DFT results

Within SCAN+rVV10, MnBeTe2 (Cm) (remark: not the ground state; doubtful: it includes the strain energy of another functional's geometry) is found to have an E_mix (ref. BeTe and MnTe, both F-43m) of 23.85 meV atom⁻¹.

Within DFT-LDA, MnBe5Te6 (Cm) (remark: doubtful: it includes the strain energy of another functional's geometry) is found to have an E_mix (ref. BeTe and MnTe, both F-43m) of 7.897 meV atom⁻¹.